| crystal | space group | case | theory | remark | result | experiment |
|---|---|---|---|---|---|---|
| WO3 | P4/nmm | - | r²SCAN | - | theoretical band gap 0.56 eV | WO3 (P21/c): band gap = 2.75 eV |
| KO₃Br | R3m | point defect Brᵢ⁰, 45-atom supercell, elemental reference states | r2SCAN+D4 | doubtful: it includes the strain energy of another functional's geometry | formation energy 1.03 eV | - |
| MgO | Fm-3m | (110) surface, 6.0 Å film | PBE0@PBE | - | theoretical band gap 4.26 eV | bulk MgO (rock-salt, Fm-3m): band gap = 7.8 eV (approximate) |
| MgSn3O4 | I4mm | sheet, 1 layer | PBE+D3(BJ) | - | hole mass (harmonic mean over directions) 3.055 m_e | - |
| SrLaCuO4 | I4mm | neutral O vacancy (next to 1 Cu and 1 La), 35-atom cell | GGA-PBE | - | density of states within about 0.4 eV of the Fermi level 0.260 states/eV per atom | - |
| Al2BAs3 | P3m1 | Si substituting for B (site 2 of 2), 1 in 6 | GGA-PBEsol | doubtful | net spin moment of the cell 0.375 μB; largest spin moment on one atom 0.050 μB | - |
| delta-Al₃Ni₂ (0001) surface | - | 4.9 Å thick film | GGA-PBE | - | work function 4.32 eV | - |
| In2AlAs3 | P3m1 | (11-20) surface, 4.3 Å film | revPBE | - | theoretical smallest direct gap 1.818 eV | - |
| AgSc₂NaO₄ | C2/m | - | MACE-MPA-0+D3(BJ) (machine-learned potential) | - | volume 12.2 Å³ per atom | - |
| PtCoGeSi | Pmc2₁ | - | r²SCAN | - | density of states within about 0.2 eV of the Fermi level 0.201 states/eV per atom | - |
| Zn₂CdS₂Se (100) surface | Imm2 | 7.9 Å thick film | AM05 | - | theoretical smallest direct gap 2.192 eV | - |
| Cu₂Au (112̄0) surface | P3̄m1 | 4.1 Å thick film | GGA-PBE | - | work function 4.78 eV | - |
| gamma-titanium aluminide | P4/mmm | point defect Zr_Ti, x_Zr = 6.25% | r²SCAN | - | density of states within about 0.4 eV of the Fermi level 0.786 states/eV per atom | - |
| Mg3Zn2O5 | R-3m | F substituting for O (site 1 of 3), 1 in 20 | GGA-PBE | - | lattice constant a 3.052 Å; lattice constant c 37.37 Å; mean distance from the doped site to its 6 nearest neighbours 2.272 Å; change in volume per atom 2.190 % | - |
| Heusler Co₂FeGe (110) surface | - | 8.0 Å thick film | GGA-PBEsol | - | net magnetic moment 1.29 μB per atom | - |
| α-mercuric iodide | P4₂/nmc | 2D slab, 2L | r2SCAN+D3(BJ) | - | cleavage energy 0.21 J/m² | - |